First-principles data

crystal; space group; case; theory; remark; electron work function [eV]
SrMgLaIn; P4mm; (110) surface, 11.1 Å film; MVS; -; 3.2
AlNiIrY2 (100); #44; 8.3 Å thick; GGA-PBEsol; -; 3.6
TiMg (101); #129; 8.2 Å thick; r2SCAN+rVV10; -; 3.7
VCr; Fd-3m; (111) surface, 6.6 Å film; r2SCAN+rVV10; -; 4.3
VGeSb; P4/nmm; (100) surface, 9.0 Å film; LDA; -; 4.7
In2Ir (100); #140; 12.8 Å thick; HSE; -; 4.0
Al4NiIr2Ru (110); #99; 6.3 Å thick; BLYP; -; 4.3
Cu2PdPt; -; (110)-cut slab, around 8 Å in thickness; HSE; -; 5.2
Ga6AuRu5 (001); #71; 12.7 Å thick; optB88-vdW; -; 4.8
arsenic telluride (As2Te3); -; point defect Cl(Te) (3-fold site) in a sheet, 4.76% Cl substitution; HSE; doubtful; 4.3
AgMgBa (100); #139; 4.7 Å thick; r²SCAN; -; 2.5
Pd3Ta (100); #59; 11.3 Å thick; LDA; -; 5.2